Simulation summary

Calculations on PdCuSbO (P4/nmm) with PBEsol+DMFT yield a largest long-lived d-shell local moment in the paramagnetic state of 0.331 μB, a largest instantaneous d-shell magnetic moment of 0.847 μB and a quasi-particle mass in units of the bare band mass of 1.557.
Calculations on K2HfRuO6 (Fm-3m) (on the lattice of K2NbRuO6) with PBEsol+DMFT yield a largest long-lived d-shell local moment in the paramagnetic state of 1.054 μB, a largest instantaneous d-shell magnetic moment of 1.947 μB and a quasi-particle mass in units of the bare band mass of 1.888.